DFT-LDA predicts that Bi_Hg (site 1 of 2) in AgHg2BSe4 (I-4) (sublattice concentration 1/8) (remark: doubtful: it includes the strain energy of another functional's geometry) has a substitutional energy of 1.2 eV. r2SCAN+rVV10 predicts that Zr3RhNi2Ga3 (P-62m) has a density of states N(E) averaged over approximately EF ± 0.2 eV of 0.498 states/eV per atom. Experimentally, undoped Cu2O (Pn-3m) has a band gap of 2.0 eV (0 K). CAM-B3LYP gives Cr_Cu in cuprite Cu2O (sublattice concentration 1/16) a calculated largest Eg near the Fermi energy of 3.880 eV, a calculated HOMO-LUMO energy gap ΔEHL of 3.880 eV, a total magnetization of the cell of 5 Bohr magnetons and a maximum site-projected spin moment of 4.004 Bohr magnetons. hybrid DFT (HSE06) predicts that the (10-10) surface of SrLa2 (P-3m1) (thickness t = 13.1 Å) has a density of states N(E) averaged over approximately EF ± 0.2 eV of 1.274 states/eV per atom. HISS predicts that the (0 1 0) surface of Ga2AlB2P5 (Cm) (thickness t = 5.3 Å) has an electron affinity (EA) of 5.1 eV. DFT (PBEsol) gives CoCu2 (Fm-3m) (remark: without LO-TO splitting) a maximum zone-center phonon frequency (no LO-TO splitting) of 260 1/cm. r2SCAN+rVV10 gives neutral V_Sr in Sr2Ru3O8 (C2/m) (supercell of 26 atoms) a maximum site-projected spin moment of 1.454 Bohr magnetons. HSE12s gives the (0 1 0) surface of Pd3CuGa2 (Ibam) (thickness t = 13.1 Å) (remark: doubtful) a vacuum work function of 4.7 eV. DFT (r2SCAN) gives P substituting for Si (site 2 of 2) in ZrNb2Si2C5 (P3m1) (1 in 8) a substitutional energy of 1.2 eV. MS-PBEl gives Zr2PdAl3 (R-3m) a density of states N(E) averaged over approximately EF ± 0.4 eV of 0.827 states/eV per atom. HISS predicts that CaAg (Pm-3m) has a calculated bandgap of 0.0 eV. DFT (PBEsol) gives the (100) surface of Sr2SiO4 (P21/m) (10.4 Å film) an ionization energy of 5.6 eV. r2SCAN+D3(BJ) gives a freestanding sheet of NbPdTe2 (P21/c) (1 layer thick) a cleaving energy of 0.5 J/m^2. HSEsol gives the (0 0 1) surface of Tl2HgBr4 (C2/m) (thickness t = 7.7 Å) an ionization energy of 6.4 eV. hybrid DFT (HSE06) predicts that Sn_Al in Sc3Zn8Al (R3m) (sublattice concentration 1/4) has a substitutional energy of 0.2 eV. BEEF-vdW gives neutral V_Ge (site 4 of 4) in Ge3Si4 (I-4m2) (supercell of 28 atoms) a calculated HOMO-LUMO energy gap ΔEHL of 0.000 eV. MACE-MPA-0 (machine-learned potential) predicts that neutral V_Al in YAu2Al2 (I4/mmm) (supercell size: 25 atoms, reference: pure elements) has a defect formation energy of 1.4 eV. hybrid DFT (HSE06) predicts that neutral V_Sr in LiSrP (P63/mmc) (supercell of 24 atoms) has a calculated largest Eg near the Fermi energy of 1.757 eV and a calculated HOMO-LUMO energy gap ΔEHL of 0.000 eV. DFT (r2SCAN) gives CoCu5 (Pm) a magnetic moment per atom of 0.3 μB per atom. DFT (r2SCAN) gives a (0001) slab of Rh2Pd3 (roughly 11 Å in thickness, a {111} face of the cubic parent, outermost rhodium substituted with copper) a density of states N(E) averaged over approximately EF ± 0.2 eV of 1.026 states/eV per atom. GFN1-xTB (tight binding) gives neutral V_Si (site 1 of 8) in GeSi4C2 (Cm) (supercell of 42 atoms) a density of states N(E) averaged over approximately EF ± 0.4 eV of 0.152 states/eV per atom. hybrid DFT (HSE06) predicts that the (11-20) surface of Co2NiCu (R3m) (thickness t = 6.2 Å) (remark: doubtful: it includes the strain energy of another functional's geometry) has a surface formation energy of 1.5 J/m^2. DFT (r2SCAN) predicts that Be_N in CN (Pnnm) (Be doping level: 6.25%) has an a-axis lattice constant of 3.889 Å, a cell length b of 5.371 Å, a cell length c of 2.393 Å, an average bond length at the dopant site (3 nearest neighbors) of 1.686 Å and an atomic volume change ΔΩ/Ω0 of 1.581 %. HISS+SOC gives the (010) surface of Ga4P3Sb (Cm) (7.9 Å film) a calculated bandgap of 1.9 eV.